First-principles data

When SbTeI (space group Pnma) is calculated with r²SCAN+D4, the magnetic moment per atom is 0.0 Bohr magnetons per atom.